Computed values

formula  symmetry  case  theory  remark  result
Ir3Ti2La  P4/mmm, No. 123  -  LDA  doubtful  density of states within about 0.2 eV of the Fermi energy 0.410 states/eV per atom
Pd2Ta  I4/mmm, No. 139  -  HSE06  -  density of states within about 0.2 eV of the Fermi energy 0.320 states/eV per atom; ⟨v_F⟩ 5.957 10⁵ m/s
Ni2PdPtSi2  P4mm, No. 99  -1.6% strain applied along the [001] axis  OFR2  -  density of states within about 0.2 eV of the Fermi energy 0.147 states/eV per atom; E(ε) − E(0) 2.752 meV per atom; uniaxial tensile stress (negative in compression) -4.350 GPa
Zr2Hf  P-6m2, No. 187  -  LDA  -  density of states within about 0.2 eV of the Fermi energy 1.080 states/eV per atom; ⟨v_F⟩ 3.044 10⁵ m/s